When 2H-WTe2 (P6_3/mmc) is calculated with rev-vdW-DF2, the lattice parameter a is 3.536 angstrom and the unit-cell edge length c is 14.10 angstrom.
We ran LDA on B2NP (11-20) (R3m) (8.6 Å film) and found that its γ_surf is 0.76 J/m².
When platinum nickel silicide (Pt3NiSi4) (P2_1/m) is calculated with rev-vdW-DF2, the DOS within ~0.4 eV of E_F is 0.272 states/eV per atom.
We ran r2SCAN+rVV10 on a neutral titanium interstitial (Ti_i) in 1T-TiS2 (P-3m1) (under +1.5% of biaxial strain in the (0001) plane, 27-atom cell) and found that its DOS within ~0.4 eV of E_F is 0.380 states/eV per atom.